When an O atom (bonded to 3 In and 1 Ga; 2.82 Å from the defect) at interstitial H (charge -1; as H on metal; nearest metals Ga at 1.5 Å, In at 2.3 Å, Ga at 3.4 Å, Ga at 3.7 Å and Zn at 3.8 Å) in a-In–Ga–Zn–O with cation ratio In:Ga:Zn = 3:2:1 is calculated with DFT (r2SCAN) (remark: such values missed their lab check; a learned potential made the glass; usually not the lowest form at this charge; includes a lasting rearrangement of the glass), the quadrupole coupling C_Q of ¹⁷O is 3.48 MHz and the field-gradient asymmetry η is 0.87.